Computed values

At the PBEsol level, Nb2MoAl (space group Ama2) (remark: without LO-TO splitting) shows a highest Γ-point phonon frequency of 327 1/cm.